Simulation summary

[ωB97M-V/SMD//B3LYP-D4] the aqueous cleavage of the Ti-N bond of Ti(NH2)3-NHTi(NH2)3 (a cluster model of a nitrogen-rich nitride of Ti) by F⁻, 3 further explicit waters, etchant at 1 mol/L, a path on which the metal first binds the new group (remark: this method missed its lab check; no saddle was found, so a constrained structure stands in for it; includes the metal's uptake of water; the metal may hold too few waters; forms with a further bridge, which can be much lower, were left out): electronic energy of the second transition state relative to the separated reactants (Ti-N breaks) = -375.3 kJ/mol